Computed values

Calculations on NbTa2Ti2C5 (R3m, rhombohedral) with r2SCAN meta-GGA yield a first-neighbor distance r(Ti–C) of 2.18 angstrom, a first-neighbor distance r(Ta–C) of 2.21 angstrom and a first-neighbor distance r(Nb–C) of 2.22 angstrom.
With r2SCAN meta-GGA, we obtain for Ti3O3N2 (Cm, monoclinic) a first-neighbor distance r(Ti–N) of 1.88 angstrom and a first-neighbor distance r(Ti–O) of 1.88 angstrom.
Calculations on Al6ZnNi5 (Cmmm, orthorhombic) with r2SCAN meta-GGA yield a first-neighbor distance r(Ni–Al) of 2.44 angstrom and a first-neighbor distance r(Zn–Al) of 2.55 angstrom.
Calculations on CaMnCmTiO6 (Pc) with r²SCAN+U yield a first-neighbor distance r(Mn–O) of 1.90 angstrom, a first-neighbor distance r(Ti–O) of 1.93 angstrom, a minimum Cm–O interatomic distance of 2.34 angstrom and a first-neighbor distance r(Ca–O) of 2.35 angstrom.
With r2SCAN meta-GGA, we obtain for PaOS (P4/nmm, tetragonal) a first-neighbor distance r(Pa–O) of 2.36 angstrom and a first-neighbor distance r(Pa–S) of 2.90 angstrom.
With r²SCAN+U, we obtain for W4YO12 (Fmmm, orthorhombic) a first-neighbor distance r(W–O) of 1.90 angstrom and a first-neighbor distance r(Y–O) of 2.39 angstrom.
Calculations on Zn3Ir2Ca (P6/mmm, hexagonal) with r2SCAN meta-GGA yield a first-neighbor distance r(Ir–Zn) of 2.53 angstrom and a first-neighbor distance r(Ca–Ir) of 2.91 angstrom.
With r²SCAN+rVV10, we obtain for C13H12Cl3N3Zn (P-1, triclinic) a first-neighbor distance r(N–H) of 1.01 angstrom, a first-neighbor distance r(H–C) of 1.08 angstrom, a first-neighbor distance r(N–C) of 1.34 angstrom, a C–C nearest-neighbor distance of 1.36 angstrom, a first-neighbor distance r(N–Zn) of 2.09 angstrom and a first-neighbor distance r(H–Cl) of 2.11 angstrom.
With r2SCAN meta-GGA, we obtain for Au2ThGe2 (I4/mmm, tetragonal) a Ge–Ge nearest-neighbor distance of 2.41 angstrom, a first-neighbor distance r(Au–Ge) of 2.62 angstrom and a first-neighbor distance r(Th–Ge) of 3.37 angstrom.
Calculations on FrKMnCl4 (P21/m) with r²SCAN+U+rVV10 yield a first-neighbor distance r(Mn–Cl) of 2.33 angstrom, a first-neighbor distance r(K–Cl) of 3.12 angstrom and a first-neighbor distance r(Fr–Cl) of 3.43 angstrom.
With r²SCAN+rVV10, we obtain for CeAgCl6 (C2/m) a first-neighbor distance r(Ag–Cl) of 2.47 angstrom and a first-neighbor distance r(Ce–Cl) of 2.55 angstrom.
Calculations on TiCsSe2S (P-1, triclinic) with r²SCAN+rVV10 yield a first-neighbor distance r(Ti–S) of 2.30 angstrom, a first-neighbor distance r(Ti–Se) of 2.41 angstrom, a Se–Se nearest-neighbor distance of 2.43 angstrom and a first-neighbor distance r(Cs–S) of 3.47 angstrom.
Calculations on PuNaK2Cl6 (P21/c, monoclinic) with r²SCAN+rVV10 yield a first-neighbor distance r(Pu–Cl) of 2.70 angstrom, a first-neighbor distance r(Na–Cl) of 2.74 angstrom and a first-neighbor distance r(K–Cl) of 3.10 angstrom.
With r2SCAN meta-GGA, we obtain for TiVMo (Imma) a first-neighbor distance r(V–Mo) of 2.55 angstrom and a first-neighbor distance r(Ti–V) of 2.98 angstrom.
With r2SCAN meta-GGA, we obtain for AmNp2O6 (P-3m1, trigonal) a first-neighbor distance r(Np–O) of 2.24 angstrom and a first-neighbor distance r(Am–O) of 2.37 angstrom.
Calculations on RuNiCa2Ge2 (P-4m2, tetragonal) with r2SCAN meta-GGA yield a first-neighbor distance r(Ni–Ge) of 2.46 angstrom, a first-neighbor distance r(Ru–Ge) of 2.46 angstrom and a first-neighbor distance r(Ca–Ge) of 3.04 angstrom.
With r2SCAN meta-GGA, we obtain for Mo2InO7F (P2/c, monoclinic) a first-neighbor distance r(Mo–O) of 1.71 angstrom and a first-neighbor distance r(In–F) of 2.07 angstrom.
With r2SCAN meta-GGA, we obtain for Ag5Pt (P4/mmm, tetragonal) a first-neighbor distance r(Pt–Ag) of 2.84 angstrom and an Ag–Ag nearest-neighbor distance of 2.86 angstrom.
With r2SCAN meta-GGA, we obtain for CuLiNa2O2 (P42/mnm, tetragonal) a first-neighbor distance r(Cu–O) of 1.79 angstrom, a first-neighbor distance r(Li–O) of 1.79 angstrom and a first-neighbor distance r(Na–O) of 2.39 angstrom.
With r2SCAN meta-GGA, we obtain for Co3SrB2 (P6/mmm, hexagonal) a first-neighbor distance r(Co–B) of 2.06 angstrom and a Sr–Sr nearest-neighbor distance of 2.76 angstrom.
With r2SCAN meta-GGA, we obtain for Rh2CoRb2S4 (Fmmm, orthorhombic) a first-neighbor distance r(Co–S) of 2.21 angstrom, a first-neighbor distance r(Rh–S) of 2.33 angstrom and a first-neighbor distance r(Rb–S) of 3.46 angstrom.
With r2SCAN meta-GGA, we obtain for Ga16Rh7Ti6 (Fm-3m, cubic) a first-neighbor distance r(Rh–Ga) of 2.49 angstrom and a first-neighbor distance r(Ti–Ga) of 2.61 angstrom.
With r²SCAN+rVV10, we obtain for CH5Br3SZn (P1, triclinic) a first-neighbor distance r(C–H) of 1.09 angstrom, a first-neighbor distance r(H–S) of 1.36 angstrom, a first-neighbor distance r(H–Br) of 2.10 angstrom and a first-neighbor distance r(Zn–Br) of 2.33 angstrom.
With r2SCAN meta-GGA, we obtain for CuNi4Sc5 (P4/mmm, tetragonal) a first-neighbor distance r(Sc–Ni) of 2.72 angstrom and a first-neighbor distance r(Sc–Cu) of 2.79 angstrom.